First-principles data

## splitting of CH3C(C)CH2* into CH3CC* and CH2* on the Al3Ta(110) surface with aluminum as the outermost layer
optB88-vdW//rev-vdW-DF2 results
remark: the same calculation in rev-vdW-DF2 missed its lab check
reaction barrier measured from the adsorbed reactant: 1.21 eV

## amorphous InGaZnO4, O atom (of a hydroxyl; neighbours Ga at 1.90 Å (which has 4 O), In at 2.29 Å (5 O); H at 0.985 Å; 0.98 Å from the defect) at interstitial H (charge +1; as a hydroxyl; nearest metals Ga at 2.4 Å, Zn at 2.5 Å, In at 2.7 Å, Ga at 2.8 Å and In at 3.1 Å), 1 eV broadening, energy scale calibrated to ZnO's measured peak
LAK with a full core hole on r²SCAN geometries results
remark: such values missed their lab check; a learned potential made the glass
O K-edge onset energy (σ = 0.25 Mb): 533.38 eV
O K-edge XAS intensity-weighted average energy (IWAE, 528–548 eV): 539.32 eV
X-ray absorption peak energy E_p (O K edge, 1st of 2 peaks): 534.8 eV
O K-edge NEXAFS peak energy (2nd peak out of 2): 538.5 eV

## 4H-SiC, substitutional N impurity at the C site adjacent to a substitutional B impurity at the C site (NC–BC), in its lowest form at each charge
r2SCAN meta-GGA results
remark: not checked against measurements
min eig(P_ij), elastic dipole tensor, q = +1, E_F − E_VBM = 0 (positive for expansion): -1.7 eV
intermediate principal double-force moment of the defect (elastic dipole, positive = expansive), charge +1, Fermi level at the top of the valence band: 2.7 eV
P_max(q = +1, E_F = E_VBM), largest eigenvalue of the elastic dipole tensor (positive = expansion): 7.9 eV

## hydroxylated α-Al2O3(0001), with 15.3 bridging OH per nm², after replacing 5.1 OH per nm² by F, removal of one surface atom as AlF3(g), 1.37 nm² cell
r²SCAN+rVV10 results
remark: not checked against measurements; an upper bound
E_rem, lowest value among the sites found, any ligands sourced from the surface: 5.45 eV

## gaseous SiMe3(StBu)
PBE0-D3(BJ) results
dipole moment: 1.63 D
HOMO energy, E_HOMO: -6.49 eV
calculated E_LUMO − E_HOMO: 6.21 eV
vibrational zero-point energy: 617.3 kJ/mol
S° at T = 298 K: 485 J/(mol K)
harmonic frequency of the mode with the highest IR intensity: 860 cm^-1

## amorphous Si3N4 film surface with NH2 and NH site densities of 4.3 and 4.3 nm⁻², respectively, 1,3-dimethylimidazol-2-ylidene adsorbed, 1.16 nm² cell, gas at 10 Pa
transition-state theory on optB88-vdW//r²SCAN+rVV10 results
remark: not checked against measurements; one patch of a glass that a learned potential made; the slab has a lower form
log10 of the fractional coverage of physisorbed or chemisorbed intact molecules in equilibrium with the gas at 250 °C, not counting reactions: -2.8

## amorphous SiO2 with an amorphous La2O3 overlayer, Si atom (bonded to 4 O at 1.58 to 1.68 Å; 0.1 Å into the amorphous La2O3 from the interface) in a stack
PBEsol ΔSCF on HSE06 geometries results
remark: atoms' shifts narrowly missed their lab check; one small model of the interface; the frozen core made Si's shifts 12% too large in test molecules; includes this model's interface dipole
core-level shift (CLS) of Si 2p from its mean binding energy at interior sites of the amorphous SiO2: -2.19 eV
initial-state (IS) term of the Si 2p core-level shift (CLS) with the mean line inside the amorphous SiO2 taken as zero: -1.67 eV
final-state (relaxation) component of the Si 2p chemical shift referenced to the mean peak position inside the amorphous SiO2: -0.52 eV

## an isolated pair of neutral Co and Au atoms, lowest electronic state found, spin-unrestricted
scalar-relativistic Hartree-Fock results
remark: unlike r2SCAN's
number of excess majority-spin electrons at a distance of 0.6 Å: 2
number of excess majority-spin electrons at a distance of 0.7 Å: 2
number of excess majority-spin electrons at a distance of 0.8 Å: 2
number of excess majority-spin electrons at a distance of 0.9 Å: 2
number of excess majority-spin electrons at a distance of 1 Å: 4
number of excess majority-spin electrons at a distance of 1.1 Å: 4

## (La, Ta) co-doped monoclinic Hf0.5Zr0.5O2 (P21/c) with 12.5% La and 12.5% Ta on the cation sites, stress-free, one quasi-random Hf12Zr12La4Ta4O64 cell
DFT-LDA results
remark: not checked against measurements
shortest axis of the pseudocubic unit cell: 5.113 Å
second-longest pseudocubic lattice parameter: 5.232 Å
long-axis lattice parameter of the pseudocubic cell: 5.233 Å

## Ru(Me-amd)(CO) adsorbed on Ru(0001) precovered with 9.8 O per nm², 1.02 nm² cell, Me-amd: N,N'-dimethylacetamidinate
rev-vdW-DF2 results
remark: this method missed its lab check on clean surfaces; it binds differently on the clean surface
adsorption energy difference from the bare surface (positive if weaker): 1.49 eV

## dissociation of adsorbed WO2Cl into WOCl* and O* on Si-terminated t-WSi2(112) (tetragonal)
harmonic transition-state theory on rev-vdW-DF2 results
remark: this method missed its lab check on barriers; the saddle has no imaginary mode on a rigid slab
base-10 logarithm of the forward reaction rate constant in s⁻¹ at 200 °C: 1.0
base-10 logarithm of the forward reaction rate constant in s⁻¹ at 300 °C: 3.1
base-10 logarithm of the forward reaction rate constant in s⁻¹ at 400 °C: 4.5

## H_i defect in amorphous In-Ga-Zn oxide, cation ratio In:Ga:Zn = 1:2:1, charge 0, with H bonded to Zn at 1.78 Å, Ga at 2.19 Å, and 2.11 Å from the nearest O
r2SCAN meta-GGA results
remark: a learned potential made the glass
Bader charge on H: -0.12 e

## CoSi (301) surface [P213, cubic], outer planes as cut: Si/Si/Co/Co at depths of 0.0/0.1/0.4/0.6 Å
RPBE//rev-vdW-DF2 results
remark: not checked against measurements
E_vac − E_F: 4.4 eV
measured: CoSi (P213): work function 4.87 eV (polycrystal)

## threefold-coordinated Si atom with one dangling bond and three C neighbours, near the interface between Al2O3 and 4H-SiC(0001), 0.9 Å into the 4H-SiC from interface 1, the Si face, (0001), of 4H-SiC against Al2O3, total charge +1, reaction: among the atoms of Si-H + H in a bond of the channel, a step that breaks C-H, Si-H and Al-O and forms O-H
HSE06 hybrid DFT results
remark: one path at one site in one model; an end point may not be fully relaxed; the path dips below its end; not checked against measurements
energy difference between final and initial states, E_f − E_i: -1.60 eV

## unsupported 5-cation-layer Hf0.5Zr0.5O2 (111) slab cleaved from the centrosymmetric orthorhombic Pbcn phase, indexed on a 4.9 × 5.7 × 5.2 Å cell, Hf and Zr in alternate planes, bare
r²SCAN+rVV10 results
remark: not checked against measurements; it may have no barrier to the lower form; only metastable
distance between cation planes 1 and 2, counting from the side with the higher vacuum potential: 3.032 Å
distance between cation planes 2 and 3, counting from the side with the higher vacuum potential: 3.043 Å
distance between cation planes 3 and 4, counting from the side with the higher vacuum potential: 3.035 Å
distance between cation planes 4 and 5, counting from the side with the higher vacuum potential: 3.029 Å

## the gas-phase dissociation RuF2(OH) → RuF(OH) + F
CCSD(T)//ωB97X-D3(BJ) results
remark: not checked against measurements
bond strength (BDE, 0 K): 3.48 eV

## LiNbO3 [R3c, rhombohedral], LiNbO3-type structure, in tension along [0001], other stresses relaxed
r2SCAN meta-GGA results
remark: past the first instability in r2SCAN
deformation energy ΔE at 12.5% strain in tension: 92.7 meV per atom
deformation energy ΔE at 15% strain in tension: 128.5 meV per atom
deformation energy ΔE at 17.5% strain in tension: 167.2 meV per atom
deformation energy ΔE at 20% strain in tension: 207.6 meV per atom
deformation energy ΔE at 22.5% strain in tension: 248.3 meV per atom
deformation energy ΔE at 25% strain in tension: 288.6 meV per atom

## gas-phase reaction ReO3(NEtMe) → ReO3 + NEtMe
ωB97M(2)//PBE0-D3(BJ) results
remark: not checked against measurements
BDE_298: 361.5 kJ/mol

## MgO [Fm-3m], interstitial Al, in the growth that favours it most, with chemical potentials relative to the elements of 0 eV for Al
r²SCAN with HSE06 band edges + a hydrogenic model with r²SCAN's band mass results
remark: a lower state may be missing; not checked against measurements
E_f(q = 0, E_F = E_VBM): 11.72 eV

## amorphous In-Ga-Zn oxide (In:Ga:Zn = 2:3:1), O atom (bonded to 1 In and 2 Ga; 3.52 Å from the defect) at an O vacancy holding two H (charge +2; as one H on metal and a hydroxyl; the missing O was bonded to 1 In and 2 Ga; nearest metals Ga at 2.0 Å, In at 2.0 Å, Ga at 2.5 Å, Zn at 3.5 Å and Ga at 3.5 Å)
LAK on r²SCAN geometries results
remark: such values missed their lab check; a learned potential made the glass
electric quadrupole coupling constant C_Q of the O-17 nucleus: 3.29 MHz

## amorphous SiO2 with 4.1×10¹⁴ OH/cm², tricarbonyl(cycloheptatriene)molybdenum adsorbed on a full inhibitor layer of bis(dimethylamino)dimethylsilane (bound by SiMe2(NMe2)2 + H* → SiC4H12N* + C2H7N; 2.1 per nm²), 1.45 nm² cell, gas at 10 Pa
transition-state theory on ωB97M-V//r²SCAN+rVV10 results
remark: not checked against measurements; one patch of a glass that a learned potential made; the slab has a lower form; with estimated vibrations
log10 of the fractional coverage of physisorbed or chemisorbed intact molecules in equilibrium with the gas at 250 °C, not counting reactions: -6.0

## reaction in water with reactants Si(OH)2(NH2)(OSiH3) and H3PO4 and products Si(OH)2(NH2)(OP(O)(OH)2) and SiH3(OH), undissociated molecules at 1 mol/L in pure water, no explicit solvent
ωB97M-V/SMD//B3LYP-D4 results
remark: checked against only a few measurements
free-energy change ΔG from reactants to products at 25 °C: 0.4 kJ/mol
Δ_rE (electronic): -13.8 kJ/mol

## a free film of rock salt (Fm-3m) AlN, bare, from bulk and surface energies alone
r²SCAN+rVV10 results
remark: this method missed its lab check; rough under about 2 nm
thickness below which it is more stable than the wurtzite (P63mc) phase (at that phase's density): 0.74 nm

## gas-phase protolysis Ru(EtCp)(dmpd) + CH3OH → Ru(CH3O)(EtCp) + Hdmpd, Hdmpd: 2,4-dimethyl-1,3-pentadiene, dmpd: 2,4-dimethylpentadienyl
ωB97M-V//ωB97X-D3(BJ) results
remark: this method missed its lab check on activation energies; the saddle lies below the separated products
singlet TS enthalpy relative to isolated reactants (T = 298 K): 84.4 kJ/mol

## product complex of the gas-phase ligand exchange Cu(hfac)(vtms) + AlH3 → CuH(vtms) + AlH2(hfac), singlet; hfac: hexafluoroacetylacetonate, vtms: vinyltrimethylsilane, SiC5H12
PW6B95-D3(BJ)//ωB97X-D3(BJ) results
remark: not checked against measurements
H − H(separated reactants) at 298 K: -188.0 kJ/mol

## Si-doped rocksalt Al0.67Sc0.33N with Si on 12.5% of cation sites and charge-compensating cation vacancies on 4.17%, stress-free, one quasi-random Al24Sc16Si6N48 cell
DFT (PBEsol) results
remark: the same calculation in HSE06 missed its lab check
calculated band gap (counting any defect levels): 1.2 eV

## m-HfO2, substitutional Li impurity at the Hf site (LiHf), charge -1
r2SCAN meta-GGA results
remark: such values missed their lab check, which had only other elements; the frozen core may make Hf's shifts 10 to 20% too large
initial-state Hf 4f BE shift vs. pristine bulk (one atom at 3.2 Å from the defect center, lower-valued of 2 distinct environments there): -0.39 eV
initial-state ΔE_B(Hf 4f) w.r.t. perfect crystal (one atom at r = 3.2 Å from defect center, higher-valued of 2 site types at this r): -0.14 eV
initial-state Hf 4f BE shift vs. pristine bulk (one atom at 3.5 Å from the defect center, lower-valued of 2 distinct environments there): -0.35 eV
initial-state ΔE_B(Hf 4f) w.r.t. perfect crystal (one atom at r = 3.5 Å from defect center, higher-valued of 2 site types at this r): -0.27 eV
initial-state Hf 4f core-level binding energy shift relative to the pristine crystal for an atom 3.6 Å from the defect center: -0.49 eV
initial-state Hf 4f core-level binding energy shift relative to the pristine crystal for an atom 3.7 Å from the defect center: -0.08 eV

## TiN(111), with a full layer of O in the places of the next N, and H on one O in three, reaction O-H* + MoO2Cl2 → O-MoOCl2(OH)*, 0.93 nm² cell, gas at 10 Pa
transition-state theory on optB88-vdW//r²SCAN+rVV10 results
remark: r2SCAN+rVV10 missed its lab check on sticking probabilities; crowded by its periodic images; the adsorbed molecule is an ion; the product can fall back, so it assumes a further step that takes 1 s
log10 of the net rate per site in s⁻¹ at 150 °C, for this reaction in the absence of competing ones: 0.4
log10 of the net rate per site in s⁻¹ at 250 °C, for this reaction in the absence of competing ones: -1.9
log10 of the net rate per site in s⁻¹ at 350 °C, for this reaction in the absence of competing ones: -3.8
log10 of the net rate per site in s⁻¹ at 450 °C, for this reaction in the absence of competing ones: -5.1

## the gas-phase dissociative electron attachment e⁻ + SiCl2Br → SiCl2⁻ + Br
r²SCAN-D4//ωB97X-D3(BJ) results
remark: not checked against measurements
thermochemical onset at 0 K: 1.13 eV

## WO(OH)* + H* → WO* + H2O* on W(110)
rev-vdW-DF2 results
remark: the saddle is only one stage's, and another may be higher; DFT didn't follow the whole path
W-O separation at the saddle point for the dissociating bond: 3.44 Å
O-H bond length in the transition state (forming bond): 0.98 Å
rigid-slab imaginary frequency at the first-order saddle point, given as a positive number: 189 cm^-1
net Bader charge of the adsorbate at the transition state: -0.62 e
change in forward activation energy on including zero-point energy: 0.07 eV

## aqueous Si(NHSiH3)(OSiH3)(OH)-OSiH3 + HF reaction (Si–O cleavage, silicon oxynitride cluster model), 3 further explicit waters, etchant at 1 mol/L, associative path
PBE0-D3(BJ)/SMD//B3LYP-D4 results
remark: this method missed its lab check; in ωB97M-V/SMD it lies below a neighboring minimum, so is no barrier from that side
ΔG of TS2 vs. separated reactants (H transfer, 25 °C): 41.9 kJ/mol
Gibbs free energy of TS3 (Si-O bond cleavage) relative to the separated reactants at 25 °C: 48.0 kJ/mol

## Si(111) with a single hydrogen atom chemisorbed on each first-layer silicon atom, etch step (*Si)GeHF2 + HCl(g) → *SiH + GeHClF2(g) (HCl breaking the last Ge-Si back bond), 1.15 nm² cell
r²SCAN+rVV10 results
remark: its k-points omit Γ, so the gap may be too wide
vacuum-referenced energy of the slab's lowest unoccupied state after reaction and desorption of any volatile product: -3.62 eV